Simulation summary

PET-MAD-S 1.6+D3(BJ) (machine-learned potential) run on Sc5Al3N8 [Cmm2] finished: volume = 10.1 Å³ per atom